Simulation summary

HSE06@PBE run on rutile hafnium oxide finished: calculated direct band gap = 5.735 eV [lab value: HfO2 (phase not stated): smallest direct gap = 5.9 eV]
HSE06@PBE run on Cd5Te8Zn3 in Cm, No. 8 finished: calculated direct band gap = 1.379 eV